C3H6KO7P in No. 19 / r²SCAN+rVV10 shifted to the HSE06 gap / zero-frequency electronic refractive index 1.52 / electronic contribution to the dielectric constant 2.30 / real refractive index (589 nm) 1.53 / birefringence in the long-wavelength limit 0.059 / optical birefringence at 589 nm 0.062 / Abbe number 78